monoclinic CdHg2S3 (Cc) by r2SCAN meta-GGA -> unit-cell edge length a 7.236 Å, b lattice parameter 12.54 Å, cell parameter along the c axis 7.243 Å
orthorhombic BaCu3O4 (Cmmm) by r2SCAN+D3(BJ) -> largest local spin magnetic moment μ_spin 0.567 μ_B